Relaxed structures from a DFT study of a Ga vacancy near the interface of SiO2 on GaN(1-100)

They can include metastable forms and reference structures, such as a clean host or a free molecule. Learned potentials proposed many of the starting structures, and made any amorphous part.

A periodic cell (Ga159H8N160O140Si70, charge -3), relaxed in HSE06:
537
Lattice="12.7344 10.3688 0 -12.7344 10.3688 0 -0.7418 0.9081 25.2844" pbc="T T T"
N -1.836 4.696 0.423
N -1.844 15.068 0.39
Ga -1.827 2.717 0.607
N 4.579 4.834 0.63
Ga 1.396 8.035 0.62
N -1.883 9.868 0.648
N 10.853 9.892 0.649
N -11.259 10.039 0.6
N 1.466 10.018 0.607
Ga -1.826 13.099 0.599
N -5.043 14.979 0.65
N 1.432 15.122 0.583
N 4.585 15.201 0.635
Ga 1.388 18.406 0.617
Ga 1.415 2.788 0.702
N -5.017 4.602 0.703
N 1.402 4.741 0.682
Ga -1.8 7.924 0.668
Ga -4.992 8.01 0.713
Ga 7.748 8.003 0.713
Ga 1.387 13.18 0.697
Ga -1.801 18.288 0.67
Ga -8.183 8.049 0.819
Ga 4.558 8.045 0.821
N -8.103 10.008 0.838
N 4.618 10.005 0.836
Ga -8.118 13.246 0.821
Ga 4.582 13.242 0.818
N -5.032 9.972 0.914
N 7.691 9.983 0.906
Ga -4.972 13.087 0.965
Ga 7.73 13.053 0.951
Ga -0.207 0.228 1.511
Ga -0.245 5.407 1.488
Ga -0.217 10.607 1.504
Ga -0.224 15.776 1.476
N -0.218 2.188 1.571
Ga -3.394 5.346 1.561
Ga 2.98 5.469 1.605
N -3.387 7.293 1.638
N -0.183 7.359 1.595
N -0.228 12.529 1.559
Ga -3.384 15.723 1.587
Ga 2.944 15.829 1.606
N -3.395 17.684 1.618
N -0.174 17.749 1.569
Ga -6.566 5.415 1.666
Ga 6.198 5.406 1.674
N -6.57 7.359 1.693
N 2.921 7.411 1.68
N 6.158 7.358 1.695
Ga -9.741 10.644 1.703
Ga -3.38 10.581 1.736
Ga 9.344 10.566 1.735
Ga 2.981 10.653 1.704
N -3.312 12.498 1.724
N 9.403 12.522 1.723
N -9.74 12.597 1.692
N 2.974 12.598 1.691
N 2.926 17.783 1.671
Ga -6.575 10.64 1.849
Ga 6.146 10.625 1.847
N -6.604 12.574 1.845
N 6.11 12.568 1.838
N -0.018 15.081 3.192
N -3.582 15.071 3.303
Ga -0.228 2.787 3.426
N -3.38 4.75 3.426
N -0.232 4.763 3.358
N 2.96 4.803 3.442
Ga -0.204 8 3.432
N -0.209 9.952 3.377
Ga -0.234 13.252 3.411
N 3.013 15.182 3.443
Ga -0.228 18.323 3.439
N -0.173 20.353 3.359
Ga -3.355 2.785 3.531
Ga 2.978 2.847 3.513
Ga 9.392 7.91 3.493
Ga -6.569 7.992 3.531
Ga -3.377 7.963 3.475
Ga 2.94 8.018 3.509
Ga 6.168 7.982 3.536
N -3.376 9.909 3.531
N 9.319 9.938 3.518
N -9.753 9.974 3.505
N 2.96 9.97 3.504
Ga 2.942 13.238 3.512
Ga -3.338 13.25 3.524
N -6.623 15.171 3.51
N 6.17 15.162 3.501
Ga 2.938 18.376 3.507
N -6.576 9.937 3.615
N 6.136 9.941 3.617
Ga -6.557 13.232 3.621
Ga 6.143 13.212 3.614
Ga 1.347 5.413 4.342
Ga 1.29 15.781 4.312
N -1.771 2.137 4.415
N 1.367 2.201 4.385
Ga -4.957 5.405 4.394
Ga -1.787 5.397 4.351
Ga 4.541 5.437 4.406
N -4.964 7.349 4.426
N -1.774 7.346 4.394
N -8.181 7.384 4.43
N 1.352 7.364 4.417
N 4.53 7.384 4.433
N 7.754 7.361 4.43
Ga 10.964 10.481 4.385
Ga -11.379 10.604 4.366
Ga -1.769 10.613 4.381
Ga 1.345 10.619 4.372
N -1.765 12.541 4.413
N 1.358 12.55 4.389
Ga -4.917 15.773 4.377
Ga 4.553 15.806 4.402
N 1.373 17.743 4.415
N -1.764 17.968 4.398
Ga -8.184 10.611 4.458
Ga -4.953 10.597 4.458
Ga 4.532 10.612 4.458
Ga 7.769 10.582 4.452
N -4.954 12.53 4.46
N -8.187 12.564 4.462
N 4.532 12.565 4.46
N 7.768 12.551 4.454
Ga -1.792 2.794 6.228
Ga 1.366 2.824 6.217
N -4.97 4.777 6.241
N -1.796 4.763 6.205
N 1.363 4.783 6.2
Ga -1.778 8 6.23
Ga 1.369 8.007 6.249
N -1.783 9.943 6.224
N -11.363 9.97 6.218
N 1.367 9.953 6.216
Ga -1.791 13.248 6.227
Ga 1.349 13.205 6.208
N -4.983 15.147 6.244
N 1.37 15.154 6.193
N 4.565 15.16 6.247
Ga -1.777 18.334 6.205
Ga 1.359 18.369 6.239
N 4.551 4.79 6.252
Ga -8.189 8.01 6.265
Ga -4.973 7.997 6.257
Ga 4.547 8.011 6.267
Ga 7.771 7.994 6.252
N -4.973 9.94 6.282
N -8.183 9.962 6.279
N 4.54 9.963 6.28
N 7.754 9.958 6.285
N 10.949 9.977 6.269
Ga -8.174 13.206 6.272
Ga -4.953 13.199 6.265
Ga 4.545 13.206 6.269
Ga 7.764 13.189 6.271
N -1.801 15.086 6.421
Ga -0.219 5.411 7.144
Ga 2.951 5.425 7.138
Ga -3.368 10.602 7.15
Ga -0.208 10.603 7.148
Ga -6.559 15.79 7.143
Ga -3.35 15.775 7.135
Ga -0.247 15.78 7.123
Ga 2.936 15.794 7.123
Ga 6.163 15.788 7.148
N -0.207 2.189 7.163
Ga -3.373 5.405 7.151
N -6.583 7.369 7.172
N -3.365 7.356 7.16
N -0.201 7.362 7.207
N 2.949 7.377 7.209
N 6.142 7.375 7.174
Ga -9.787 10.6 7.154
Ga -6.576 10.605 7.155
Ga 2.94 10.608 7.155
Ga 6.149 10.599 7.156
Ga 9.365 10.593 7.159
N -3.387 12.531 7.189
N -0.204 12.532 7.16
N -9.78 12.559 7.15
N -6.572 12.558 7.17
N 2.95 12.559 7.15
N 6.158 12.56 7.168
N 9.351 12.559 7.19
N -3.377 17.741 7.172
N -0.187 17.745 7.219
N 2.957 17.751 7.205
Ga -0.208 20.962 7.157
Ga -0.222 2.828 8.977
N -3.379 4.778 9.004
N -0.221 4.787 8.999
N 2.949 4.79 8.98
Ga -6.589 8.013 8.998
Ga -3.362 8.01 8.98
Ga -0.182 8.011 9.049
Ga 6.143 8.011 8.999
N -9.775 9.968 8.994
N -6.586 9.961 8.986
N -3.379 9.959 8.993
N -0.206 9.953 8.992
N 2.952 9.966 8.993
N 6.14 9.964 8.989
N 9.347 9.969 9.005
Ga -9.772 13.2 8.963
Ga -6.564 13.209 8.985
Ga -3.387 13.217 8.997
Ga -0.226 13.22 8.955
Ga 2.954 13.206 8.959
Ga 6.163 13.203 8.986
Ga 9.343 13.194 9.016
N -6.574 15.162 9.001
N -3.411 15.156 9.043
N -0.191 15.165 9.035
N 2.962 15.163 8.975
N 6.174 15.157 8.998
Ga -3.366 18.373 8.976
Ga -0.181 18.373 9.043
Ga 2.956 18.388 9.047
N -0.2 20.331 9.004
Ga 2.954 8.023 9.053
N -1.8 2.196 9.943
N 1.372 2.175 9.865
Ga -4.965 5.402 9.929
Ga -1.804 5.407 9.947
Ga 1.369 5.45 9.906
Ga 4.555 5.438 9.871
N -4.968 7.354 9.861
N 7.755 7.363 9.871
Ga -11.354 10.575 9.931
Ga -8.181 10.592 9.897
Ga -4.991 10.626 9.862
Ga -1.788 10.614 9.894
Ga 1.373 10.585 9.924
Ga 4.546 10.592 9.899
Ga 7.735 10.618 9.87
Ga 10.946 10.599 9.902
N 1.368 12.545 9.863
N -8.168 12.553 9.868
N -1.799 12.568 9.935
N 4.563 12.553 9.868
Ga -4.975 15.776 9.941
Ga -1.804 15.771 9.928
Ga 1.378 15.823 9.913
Ga 4.558 15.806 9.866
N -8.18 7.389 9.981
N -1.781 7.359 9.953
N 4.544 7.389 9.985
N -4.994 12.577 9.953
N 7.738 12.577 9.954
N -1.781 17.734 9.954
N 1.398 7.394 10.083
N 1.41 17.77 10.09
Ga 1.378 2.869 11.633
Ga -4.961 8.036 11.636
Ga 7.77 8.036 11.642
Ga 1.376 13.244 11.628
N 1.359 4.833 11.723
N 4.557 4.805 11.683
N -8.2 9.959 11.725
N -5.012 9.979 11.669
N -1.785 9.954 11.719
N 4.529 9.96 11.728
N 7.717 9.982 11.678
N 10.948 9.953 11.728
Ga -8.181 13.217 11.657
Ga 4.551 13.216 11.656
N 1.374 15.206 11.735
N 4.565 15.173 11.678
Ga -1.794 2.844 11.77
N -4.945 4.775 11.799
N -1.829 4.794 11.808
Ga -8.156 8.024 11.834
Ga -1.778 8.008 11.762
Ga 4.575 8.025 11.838
N -11.345 9.934 11.764
N 1.383 9.933 11.756
Ga -5.018 13.206 11.799
Ga -1.793 13.223 11.757
Ga 7.715 13.2 11.804
N -4.958 15.147 11.817
N -1.828 15.168 11.81
Ga -1.78 18.37 11.761
Ga 1.407 8.014 12.001
Ga 1.41 18.38 11.998
N -9.783 12.598 12.519
N 2.95 12.599 12.518
N -0.163 2.147 12.613
N -6.481 7.333 12.608
N 6.246 7.337 12.616
N -3.413 7.423 12.646
Ga -3.408 10.586 12.578
Ga 9.324 10.58 12.584
N -3.395 12.517 12.633
N -0.164 12.52 12.613
N 9.337 12.515 12.638
Ga 6.148 15.744 12.643
Ga -0.215 5.367 12.746
Ga 2.983 5.409 12.654
Ga -6.598 10.547 12.653
Ga 6.131 10.546 12.659
Ga -9.77 10.615 12.71
Ga -0.204 10.55 12.681
Ga 2.957 10.617 12.707
N -6.645 12.511 12.72
N 6.091 12.511 12.721
Ga -6.592 15.746 12.655
Ga -0.214 15.738 12.74
Ga 2.99 15.777 12.657
N -3.416 17.794 12.65
Ga -0.202 20.911 12.684
Ga -3.393 5.441 12.806
Ga -3.392 15.809 12.802
N -0.243 7.324 12.907
N -0.242 17.695 12.906
N 3.103 7.369 13.109
N 3.111 17.738 13.106
H -3.365 12.789 13.614
H 9.365 12.786 13.62
Si 0.04 2.761 14.237
O 2.88 4.444 14.157
Si -6.357 7.97 14.246
Si -3.516 8.186 14.243
O -6.635 9.539 14.181
O 6.093 9.543 14.189
O -3.567 9.778 14.178
O 9.163 9.778 14.187
H -9.84 10.294 14.196
H 2.878 10.288 14.192
Si 0.043 13.138 14.235
Si -9.84 13.229 14.157
Si 2.9 13.23 14.156
O -6.767 14.777 14.188
O 2.908 14.814 14.162
O 5.989 14.778 14.178
Si -3.517 18.554 14.247
O -0.189 4.339 14.252
Si 6.374 7.973 14.252
O -0.233 9.619 14.261
Si -6.984 13.205 14.318
Si 5.755 13.209 14.318
O -0.177 14.716 14.253
O -0.228 19.987 14.267
Si -0.588 8.082 14.502
Si -0.587 18.449 14.501
O -3.286 5.048 14.595
O -3.279 15.427 14.594
O 1.508 2.302 14.782
O -8.464 12.72 14.82
O 1.512 12.677 14.781
O 4.276 12.716 14.816
O -7.516 7.085 14.948
Si 3.636 7.486 14.876
O -4.902 7.612 14.887
O 7.829 7.614 14.891
O -2.131 7.761 14.934
Si 3.641 17.851 14.869
O -2.129 18.133 14.936
O 5.214 7.091 14.954
O -1.081 1.929 15.052
O -1.075 12.314 15.06
O -6.061 12.528 15.425
O 6.673 12.54 15.435
O -9.045 8.914 15.674
O 3.684 8.919 15.682
O 2.853 6.455 15.84
O 0.156 7.399 15.756
O 2.854 16.823 15.833
O 0.159 17.763 15.753
Si -3.381 4.723 16.162
Si -3.381 15.102 16.159
O -4.842 4.16 16.531
O -4.838 14.519 16.51
Si -1.376 2.301 16.588
O -2.365 3.542 16.587
Si -1.366 12.693 16.594
O -2.352 13.937 16.598
Si -5.476 13.09 16.813
Si 7.256 13.095 16.826
O -4.499 11.875 17.157
O 8.233 11.879 17.159
O 0.019 2.723 17.267
O -3.109 5.877 17.259
Si -8.835 9.159 17.276
Si 3.897 9.166 17.284
O 0.028 13.114 17.276
O -3.141 16.262 17.256
Si 0.097 7.598 17.372
O -1.964 11.431 17.399
O 10.761 11.411 17.398
Si 0.094 17.961 17.368
Si 2.786 6.423 17.467
Si 2.785 16.787 17.46
O 0.405 9.171 17.583
O -9.937 10.289 17.641
O 0.399 19.535 17.585
O 2.798 10.299 17.651
O 1.244 6.596 17.923
O 1.246 16.963 17.919
O -9.099 7.705 17.953
O 3.627 7.714 17.961
O -7.447 9.626 17.991
O 5.283 9.629 18.008
O -6.47 13.346 18.041
O 6.269 13.341 18.063
O 3.409 15.466 18.142
O 3.416 5.107 18.152
O -1.249 7.301 18.191
Si -3.372 11.47 18.195
Si 9.356 11.473 18.199
O -1.252 17.657 18.181
Si -11.286 9.985 18.481
Si 1.445 9.996 18.485
Si -2.612 6.554 18.631
Si -2.622 16.925 18.628
Si 0.436 2.505 18.808
O -3.696 10.041 18.787
O 9.015 10.057 18.81
Si 0.431 12.885 18.82
O 1.65 3.468 19.096
O -3.793 7.533 19.127
O -11.907 11.337 19.058
O 0.819 11.346 19.058
O 1.645 13.841 19.133
O -3.787 17.916 19.135
Si 3.099 4.045 19.343
O -3.315 12.619 19.33
O 9.43 12.636 19.321
Si 3.098 14.421 19.349
O -8.584 13.203 19.396
O 4.15 13.211 19.413
Si 5.733 12.949 19.525
Si -6.999 12.951 19.504
Si -7.101 9.868 19.584
Si 5.625 9.861 19.604
O 1.845 9.019 19.679
O 1.858 19.371 19.667
O -0.768 2.941 19.767
Si -4.172 8.924 19.831
Si 8.556 8.928 19.849
O -6.686 11.408 19.802
O 6.031 11.404 19.83
O -0.782 13.311 19.771
O -2.296 5.63 19.944
O -2.307 15.991 19.931
O -5.788 9.008 20.03
O 6.94 9.005 20.049
Si -2.128 2.406 20.43
Si -2.14 12.776 20.438
O -8.417 9.601 20.505
O 4.309 9.58 20.524
O -6.33 13.8 20.708
O 6.408 13.797 20.731
O 3.098 4.705 20.803
Si -9.804 8.805 20.84
Si 2.917 8.787 20.846
O 3.111 15.102 20.799
O 3.327 7.249 20.907
O 10.89 11.288 20.943
O 3.359 17.643 20.936
O -1.844 11.292 20.961
O -4.576 15.709 21.132
O -4.561 5.333 21.155
O 5.462 5.809 21.203
O -3.304 9.114 21.196
O 9.428 9.121 21.211
O 5.484 16.183 21.222
Si -2.961 5.096 21.336
Si -2.976 15.473 21.329
O -2.629 3.515 21.479
Si 3.871 5.897 21.536
O -2.649 13.889 21.477
Si -6.045 15.163 21.531
Si 3.891 16.279 21.544
Si 6.701 15.16 21.55
O -0.675 9 21.777
Si -2.019 9.923 21.801
O -0.667 19.387 21.773
Si -2.018 20.298 21.802
O -10.67 9.194 22.128
O 2.054 9.152 22.144
O -2.377 5.77 22.715
O -2.389 16.155 22.696
Si 0.579 9.296 22.805
Si 0.589 19.693 22.794
O 3.46 5.806 23.104
O -12.409 10.909 23.111
O 0.317 10.878 23.127
O -6.04 15.031 23.14
O 3.488 16.17 23.111
O 6.713 15.04 23.165
O -2.22 10.422 23.308
O 10.528 10.457 23.302
O -4.528 11.04 23.836
O 8.209 11.044 23.834
O -4.456 6.581 23.942
O -7.302 11.074 23.9
O 5.423 11.075 23.891
O -10.095 11.262 23.854
O 2.631 11.252 23.852
O -4.477 16.957 23.893
Si -2.853 6.456 24.124
O -7.096 6.799 24.118
O 5.617 6.808 24.067
Si -2.875 16.835 24.113
O 0.571 18.832 24.143
O 0.548 8.43 24.157
Si -5.846 16.215 24.232
Si -5.828 5.84 24.265
Si -2.995 11.396 24.304
Si 9.739 11.406 24.307
Si -11.626 11.666 24.278
Si 1.1 11.654 24.283
O -2.658 2.604 24.367
O 0.805 2.861 24.373
Si 4.041 6.617 24.375
O -2.301 7.918 24.379
O -2.645 12.953 24.363
O 0.802 13.212 24.38
Si 4.049 16.985 24.387
O -2.333 18.307 24.356
O -9.228 8.101 24.522
O 3.48 8.095 24.532
H -5.681 8.705 24.484
H 6.994 8.729 24.477
Si -8.697 11.669 24.521
Si 4.028 11.665 24.518
Si -5.872 11.541 24.567
Si 6.856 11.531 24.559
O -8.662 13.261 24.558
O 4.069 13.257 24.558
O -5.792 13.11 24.685
O 6.942 13.106 24.665
H 0.77 16.337 24.898
H 0.691 5.985 25.002
